Simulation summary

| Compound | Space group | System | Theory | Remark | Result |
|---|---|---|---|---|---|
| amorphous Ga-Zn oxide (Ga:Zn = 1:2) | - | Ga atom (bonded to 4 O; 3.47 Å from the defect) at an O vacancy (charge 0; the missing O was bonded to 2 Ga and 1 Zn; nearest metals Zn at 1.5 Å, Ga at 1.9 Å, Ga at 2.4 Å, Ga at 2.9 Å and Zn at 3.2 Å) | LAK on r2SCAN geometries | such values missed their lab check; a learned potential made the glass; includes a lasting rearrangement of the glass | ⁷¹Ga NMR quadrupolar coupling parameter C_Q -29.3 MHz |
| zinc-blende SiGe | F-43m | B on Si's site next to a vacancy of Si, an ordered alloy, charge 0, Cs symmetry, local vibrational mode: the highest of 3 | DFT (r2SCAN) | the cell may be too small; may depend on the cell's size and k-points | ¹¹B→¹⁰B isotope shift of the harmonic frequency for the defect's B atom 25.6 1/cm |
| a-InGaZnO4 cooled at a rate of 3 × 10¹² K/s | - | O atom (neighbours Ga at 1.82 Å (which has 4 O), Zn at 2.03 Å (4 O), In at 2.10 Å (6 O)), defect-free, quenched sample 5, 1 eV broadening, energy scale calibrated to ZnO's measured peak | r2SCAN with half a core hole | not checked against measurements; a learned potential made the glass | absolute height of the 1st of 2 peaks in the oxygen K-edge absorption spectrum 1.07 Mb; σ_abs at O K-edge peak 2 of 2 1.09 Mb |
| perovskite SrZrO3 with 2 interstitial H and 1 Sr vacancy in 8 formula units | - | lowest arrangement found, stress-free, space group Pm, pseudocubic axes a ≤ b ≤ c | DFT-PBEsol | the same calculation in r2SCAN+rVV10 missed its lab check; the cell is polar, so this may be a frozen ferroelectric's response | soft-mode frequency ωs in the a direction 84 1/cm; soft-mode wavenumber along b 182 1/cm; c-axis soft-mode frequency 129 1/cm; soft-mode fraction of the ionic dielectric constant along a 0.20; fractional soft-mode contribution to ε_ion along b 0.14; c-axis soft-mode contribution normalized to the c-axis ionic dielectric constant 0.11 |
| amorphous 2:1:2 indium-gallium-zinc oxide | - | Ga atom (bonded to 5 O; 3.19 Å from the defect) at interstitial H (charge -1; as a hydroxyl; nearest metals Ga at 2.3 Å, Ga at 2.5 Å, Ga at 2.6 Å, Zn at 2.6 Å and In at 2.6 Å) | LAK on r2SCAN geometries | such values missed their lab check; a learned potential made the glass; metals trap two of the electrons, and in HSE06 such forms are almost never as stable as charge +1; includes a lasting rearrangement of the glass | ⁷¹Ga NMR quadrupolar coupling parameter C_Q -16.4 MHz |
| monoclinic Ga2O3 | - | (Mg_Ga + Cl_O) complex, charge +1, spin 1/2, on the O site with 3 Ga at a mean 1.91 Å and the Ga site with 6 O at a mean 2.00 Å, about C1 symmetry, nucleus: Mg with 5 O at 1.95 to 2.17 Å and 1 Cl at 2.40 Å, part of the defect, 2.17 Å from the atom with the most spin | hybrid DFT (HSE06) | the sign means little, as η is near 1 | magnesium-25 quadrupole coupling constant eQV_zz/h 8.63 MHz; asymmetry parameter η 0.97 |
| reaction SiH3Cl* → SiH3* + Cl* on Si-terminated PtSi(011) (axes b < a < c) precovered with 6.3 Cl per nm² | - | 1.58 nm² cell | r2SCAN+rVV10//rev-vdW-DF2 | the same calculation in rev-vdW-DF2 missed its lab check on clean surfaces' barriers; the layer rearranges into a higher form than its reference, and a lower one may exist; the surface itself rearranges | reverse reaction barrier with respect to separately adsorbed products 1.38 eV |
| hexagonal GaN | - | (Vac_Ga + Ca_Ga) complex, net spin 2 μB at charge -2 and 1 μB at charge -3 | r2SCAN + one-dimensional multiphonon theory with HSE06 coupling | one charge is never the lowest (negative U); the pair isn't bound at some charges; from an extrapolated curve; other routes probably dominate; such values missed their lab check badly, and real capture can be far faster | direct NMP hole capture cross section, 300 K, charge state -3 3.9e-21 cm² |